Calculated properties

Formula	Case	Functional	Remark	Initial-state Ge 2p binding-energy shift from the perfect crystal (one atom 4.1 Å from the defect's centre) [eV]	Initial-state Ge 2p binding-energy shift from the perfect crystal (one atom 4.5 Å from the defect's centre) [eV]
quartz-type germanium(IV) oxide	(P_{Ge}–Al_{Ge}) defect complex, charge 0	r2SCAN meta-GGA	such values missed their lab check	-0.45	0.51